Calculated properties

Pd8Mg2Te (Immm, #71); r²SCAN; states at the Fermi level: 0.32 per eV per atom
NiMnTe6 (R-3); r²SCAN; states at the Fermi level: 0.56 per eV per atom
Ga4Ir3RhLa2 (P-4m2, #115); r²SCAN; states at the Fermi level: 0.41 per eV per atom
InAu7Ca2 (P-4m2, #115); r²SCAN; states at the Fermi level: 0.31 per eV per atom
Ca5SrBa3 (P63/mcm, #193); r²SCAN; states at the Fermi level: 0.80 per eV per atom
FeCr (P4/nmm, #129); r²SCAN; states at the Fermi level: 0.60 per eV per atom
Mn2IrSi (I-4m2); r²SCAN; states at the Fermi level: 0.46 per eV per atom
LaIrPd (Imma); r²SCAN; states at the Fermi level: 0.59 per eV per atom
Ni5CaGe3 (P4/mbm, #127); r²SCAN; states at the Fermi level: 0.41 per eV per atom
Sr (R-3m); r²SCAN; states at the Fermi level: 0.99 per eV per atom
PtZrSi (Pnma, #62); r²SCAN; states at the Fermi level: 0.085 per eV per atom
Mn2Hf3Mg (P4/mmm, #123); r²SCAN; states at the Fermi level: 0.27 per eV per atom